rev-vdW-DF2 gives the band of the bend of OH bonded to Si (mixed with the Si-O stretch of O bonded to Hf and Si; the lower in wavenumber of 2 such; one mode per cell) at the reacting site after the step Hf-O-H* + SiH(NMe2)3 → Hf-O-SiH(NMe2)2* + HNMe2 (earlier: HfCl4 binds at O-H and loses Cl as HCl, then H2O replaces the grafted group's Cl with OH, releasing HCl (three times)) on α-cristobalite SiO2(101) with 4.9 single silanols per nm² (1.6 nm² cell) (remark: not checked against measurements; the product may have lower forms) an infrared intensity per cell for polarization perpendicular to the surface of 190 km/mol.